DFT results

crystal, case, functional, remark, result
the gas-phase reaction GeCl3(OMe) → GeCl2(OMe) + Cl, -, a collision-limit estimate on PBE0-D3(BJ), not checked against measurements, log10 of the upper limit to the high-pressure-limit rate constant (s⁻¹) at 200 °C -23.5; log10 of the upper limit to the high-pressure-limit rate constant (s⁻¹) at 300 °C -16.3; log10 of the upper limit to the high-pressure-limit rate constant (s⁻¹) at 400 °C -11.3
otherwise clean Si(001)-(2×1) surface, "reaction F* + H* → HF(g) (recombinative desorption) at neighbouring atoms of two dimers in one row (Ge-F and Ge-H), 2.36 nm² cell", transition-state theory on HSE06-D3(BJ)//r²SCAN+rVV10, "r2SCAN+rVV10 missed its lab check on barriers; a state with two lone dangling bonds may have a lower, spin-polarized form", log10(k/s⁻¹) at 400 °C 1.4; log10(k/s⁻¹) at 600 °C 4.1; log10(k/s⁻¹) at 800 °C 5.8; log10(k/s⁻¹) at 1000 °C 7.0
aqueous cleavage of the Si-Si bond of Si(NH2)3-SiH3 (a cluster model of silicon-rich nitride) by HF, "3 further explicit waters, etchant at 1 mol/L, associative path", ωB97M-V/SMD//B3LYP-D4, this method missed its lab check, "ΔG(INT3, adduct) vs. separated reactants at 25 °C -56.8 kJ mol⁻¹; G(TS4) − G(separated reactants) for Si–F bond formation at 25 °C -15.7 kJ mol⁻¹; ΔG_IM4 relative to the sum of the isolated reactants (adduct, T = 25 °C) -52.8 kJ mol⁻¹; Gibbs energy of the fifth transition state relative to the separated reactants (Si-Si breaks, 25 °C) -15.9 kJ/mol; Gibbs energy of the fifth intermediate relative to the separated reactants (with the bond broken and a new group on the center, 25 °C) -63.1 kJ/mol; Gibbs energy of the sixth transition state relative to the separated reactants (H transfer, 25 °C) -54.0 kJ/mol"
a-Si3N4 with an areal density of 4.3 per nm² for NH2 and 4.3 per nm² for NH, "reaction N-H* + Hf(NMe2)4 → N-Hf(NMe2)3* + HNMe2 (Hf(NMe2)4 = tetrakis(dimethylamido)hafnium) at a full inhibitor layer of dichlorodimethylsilane (bound by SiMe2Cl2 + H* → SiC2H6Cl* + HCl; 2.6 per nm²), 1.16 nm² cell", ωB97M-V//r²SCAN+rVV10, not checked against measurements; its edge-sharing tetrahedra may be unusually reactive; one patch of a glass that a learned potential made; the slab has a lower form, "ΔETS (vs. separated reactants) 0.79 eV; energy barrier with respect to the adsorbed state 1.67 eV; increase in TS energy caused by the inhibitor, relative to the uninhibited surface, each at its best site 1.78 eV; reaction energy from the separated reactants to the adsorbed products 0.59 eV; reaction energy including product desorption, relative to the separated reactants 0.13 eV"
reaction GaCl2Br⁺(g) → GaClBr⁺(g) + Cl(g), -, ωB97M-V//ωB97X-D3(BJ), not checked against measurements, E_diss at 0 K 1.22 eV
the reaction CH3C(CH)CH2* → CH3C(CH)CH* + H* on Si-terminated hexagonal MoSi2(10-11), -, optB88-vdW//rev-vdW-DF2, the same calculation in rev-vdW-DF2 missed its lab check, activation energy from the adsorbed reactant 0.69 eV
SnF(OH)2 + F⁺ + 2e⁻ channel in the electron ionization of gas-phase SnF2(OH)2, -, B2GP-PLYP-D3(BJ)//ωB97X-D3(BJ), not checked against measurements, thermodynamic threshold energy at 0 K 22.04 eV
gaseous VO(OiPr), name: isopropoxooxovanadium, ωB97M-V//ωB97X-D3(BJ), -, 2S+1 (ground state) 3